Calculations on YSmCuO4 (space group I4mm, #107) with DFT-PBE yield a net magnetization of 0.7 μB/atom. Calculations on ErPt5 (space group P6/mmm, #191) (uniaxially strained by -2.4% along [11-20]) with DFT-PBEsol yield a net magnetization of 0.4 μB/atom. With LAK, we obtain for DyFeNi4 (space group P-6m2, #187) a net magnetization of 1.5 μB/atom. As measured, DyFeNi4 (P6/mmm) has a saturation moment per atom of 0.773 μB. Calculations on CuSn3O4 (space group Pmm2) (at 4.5 GPa) with DFT-r2SCAN yield a net magnetization of 0.0 μB/atom. Calculations on Bi2RuAlO6 (space group Fm-3m) with DFT-PBEsol (remark: doubtful) yield a net magnetization of 0.1 μB/atom. Calculations on CrTiCN (space group Cm, #8) (biaxial ε_∥ = +1.5%, (001) plane) with DFT-PBEsol yield a net magnetization of 0.0 μB/atom. With DFT-r2SCAN, we obtain for Sr2RhO4 (space group I4/mmm, #139) a net magnetization of 0.2 μB/atom. Calculations on Eu2CdZn (space group P4/mmm, #123) (at p = 2 GPa) with DFT-r2SCAN yield a net magnetization of 3.5 μB/atom. Calculations on RhCo4Ni (space group P3m1, #156) (at p = 6 GPa) with DFT (LDA) yield a net magnetization of 1.2 μB/atom. With DFT-PBE, we obtain for GdCo2Si2 (space group I4/mmm, #139) (uniaxially strained by -2.4% along [001]) a net magnetization of 1.4 μB/atom. With rVV10, we obtain for CoPS3 (space group C2, #5) (remark: not the ground state; doubtful) a net magnetization of 0.1 μB/atom. Calculations on VPtTe4 (space group P2/m, #10) (biaxial ε_∥ = -1.2%, (001) plane) with DFT-PBEsol yield a net magnetization of 0.3 μB/atom.